HSE06 predicts that H2Pb2O3 (space group P-3m1) has a calculated smallest direct gap of 2.024 eV.

RPA@r2SCAN gives RuTeSe (space group P2/m) a ΔE_f of -0.38 eV per atom.

r2SCAN+D3(BJ) predicts that N (space group C2/c) (at 6 GPa) has a m_e* of 1.27 mₑ.

r2SCAN+D3(BJ) predicts that TiNb2MoS8 (space group Imm2) has a mass per unit volume of 4.276 g/cc, a mean nearest-neighbor separation of 2.436 Å, a lattice parameter a of 3.275 Å, a b-axis length of 24.24 Å, a c-axis length of 5.734 Å and a mean bond length between the Ti site and its 6 nearest neighbours of 2.438 Å.

r2SCAN gives W7Co6 (space group R-3m) ((10-10) in-plane biaxial strain of -1.2%) an atomic volume of 12.8 Å³ per atom.

TPSS predicts that Hf2ZrTiO8 (space group C2/m) ((001) in-plane biaxial strain of +1.5%) has a calculated smallest direct gap of 2.616 eV.

LDA gives Sc2CoIn (space group P4/mmm) (remark: doubtful) a compression modulus of 99 GPa.

r2SCAN predicts that SrAu2ZnSn (space group F222) (I-4m2 order) has a lattice parameter a of 6.279 Å, a b-axis length of 6.281 Å, a c-axis length of 11.79 Å, a mass per unit volume of 9.511 g/cc and a mean nearest-neighbor separation of 2.862 Å.